Calculated properties

[LDA] Pca2₁ ZrO2 with 3.12% Mg on cation sites, compensated by vacancies on 1.56% of O sites, (111) film at 0% biaxial strain, one quasi-random Zr31MgO63 cell, single domain, axis 1 the long one and 3 along the polarization as counted from fluorite (remark: not checked against measurements): piezoelectric charge constant d33,f of a clamped film, perpendicular to the film plane = -1.41 pm/V
[r²SCAN+rVV10] ZrO2:(Y,Ta) in the polar Pca2₁ phase, on 6.25% and 6.25% of cation sites respectively, (001) film at -2% biaxial strain, one quasi-random Zr28Y2Ta2O64 cell, single domain, axis 1 the long one and 3 along the polarization as counted from fluorite (remark: not checked against measurements): piezoelectric charge constant d33,f of a clamped film, perpendicular to the film plane = -2.61 pm/V
[LDA] polar orthorhombic (Pca21) HfO2 with Ba on 3.12% of the cation sites and compensating vacancies on 1.56% of the O sites, (111) film at -2% biaxial strain, one quasi-random Hf31BaO63 cell, single domain, axis 1 the long one and 3 along the polarization as counted from fluorite (remark: not checked against measurements): piezoelectric charge constant d33,f of a clamped film, perpendicular to the film plane = -2.95 pm/V
[r²SCAN+rVV10] polar orthorhombic ZrO2 (space group Pca2₁), (111) film at 0% biaxial strain, single domain, axis 1 the long one and 3 along the polarization as counted from fluorite (remark: not checked against measurements): piezoelectric charge constant d33,f of a clamped film, perpendicular to the film plane = -2.36 pm/V
[LDA] w-ZnO:Mg with Mg at 33.3% of cation sites, (0001) film at 0% biaxial strain, one quasi-random Zn32Mg16O48 cell, single domain (remark: the same calculation in r2SCAN+rVV10 missed its lab check): piezoelectric charge constant d33,f of a clamped film, perpendicular to the film plane = 7.02 pm/V
[LDA] Pca2₁ HfO2 with 3.12% Sr on cation sites, compensated by vacancies on 1.56% of O sites, (001) film at 0% biaxial strain, one quasi-random Hf31SrO63 cell, single domain, axis 1 the long one and 3 along the polarization as counted from fluorite (remark: not checked against measurements): piezoelectric charge constant d33,f of a clamped film, perpendicular to the film plane = -3.82 pm/V
[LDA] Hf0.5Zr0.5O2:(Y,Ta) in the polar Pca2₁ phase, on 6.25% and 6.25% of cation sites respectively, (001) film at -2% biaxial strain, one quasi-random Hf14Zr14Y2Ta2O64 cell, single domain, axis 1 the long one and 3 along the polarization as counted from fluorite (remark: not checked against measurements): piezoelectric charge constant d33,f of a clamped film, perpendicular to the film plane = -2.62 pm/V
[LDA] ZrO2:(La,Ta) in the polar Pca2₁ phase, on 6.25% and 6.25% of cation sites respectively, (001) film at +2% biaxial strain, one quasi-random Zr28La2Ta2O64 cell, single domain, axis 1 the long one and 3 along the polarization as counted from fluorite (remark: not checked against measurements): piezoelectric charge constant d33,f of a clamped film, perpendicular to the film plane = -7.95 pm/V
[PBEsol] w-ZnO:Be with Be at 8.33% of cation sites, (0001) film at +2% biaxial strain, one quasi-random Zn44Be4O48 cell, single domain (remark: the same calculation in r2SCAN+rVV10 missed its lab check): piezoelectric charge constant d33,f of a clamped film, perpendicular to the film plane = 7.84 pm/V
[r2SCAN] cerium-doped ZrO2 in the polar Pca2_1 phase, Ce on 12.5% of cation sites, (111) film at -2% biaxial strain, one quasi-random Zr28Ce4O64 cell, single domain, axis 1 the long one and 3 along the polarization as counted from fluorite (remark: not checked against measurements): piezoelectric charge constant d33,f of a clamped film, perpendicular to the film plane = -5.51 pm/V
[r²SCAN+rVV10] zinc- and titanium-codoped wurtzite AlN, with 8.33% and 8.33% of cation sites occupied, respectively, (0001) film at -3% biaxial strain, one quasi-random Al40Zn4Ti4N48 cell, single domain (remark: this method missed its lab check): piezoelectric charge constant d33,f of a clamped film, perpendicular to the film plane = 2.62 pm/V
[LDA] Pca2₁ ZrO2 with 6.25% In on cation sites, compensated by vacancies on 1.56% of O sites, (001) film at 0% biaxial strain, one quasi-random Zr30In2O63 cell, single domain, axis 1 the long one and 3 along the polarization as counted from fluorite (remark: not checked against measurements): piezoelectric charge constant d33,f of a clamped film, perpendicular to the film plane = -3.93 pm/V
[r²SCAN+rVV10] w-ZnO:Ca with Ca at 41.7% of cation sites, stress-free, one quasi-random Zn28Ca20O48 cell, single domain (remark: this method missed its lab check): d33,f (clamped film, along c) = 24.63 pm/V
[PBEsol] titanium-doped ZrO2 in the polar Pca2_1 phase, Ti on 6.25% of cation sites, (111) film at -3% biaxial strain, one quasi-random Zr30Ti2O64 cell, single domain, axis 1 the long one and 3 along the polarization as counted from fluorite (remark: not checked against measurements): piezoelectric charge constant d33,f of a clamped film, perpendicular to the film plane = -3.84 pm/V
[r²SCAN+rVV10] w-GaN:In with In at 16.7% of cation sites, (0001) film at -1% biaxial strain, one quasi-random Ga40In8N48 cell, single domain (remark: this method missed its lab check): piezoelectric charge constant d33,f of a clamped film, perpendicular to the film plane = 2.03 pm/V
[r2SCAN] w-GaN:La with La at 8.33% of cation sites, (0001) film at +3% biaxial strain, one quasi-random Ga44La4N48 cell, single domain (remark: the same calculation in r2SCAN+rVV10 missed its lab check): piezoelectric charge constant d33,f of a clamped film, perpendicular to the film plane = 4.16 pm/V